lone Cl ad-atom on Cu(100)
functional: transition-state theory on PBEsol with r2SCAN+rVV10's prefactor
remark: the same calculation in r2SCAN+rVV10 missed its lab check on barriers
hopping rate per path in the easiest direction at 25 °C: 7e+09 s⁻¹
hopping rate per path in the easiest direction at 100 °C: 2e+10 s⁻¹